First-principles data

r2SCAN+rVV10 predicts that F<sub>4</sub>MoO<sub>6</sub>V<sub>2</sub> (space group No. 4) has a ρ of 3.84 g/cm3, a signed distance to the hull of all other phases (positive above) of 25 meV per atom and an E<sub>coh</sub> of 5.37 eV per atom.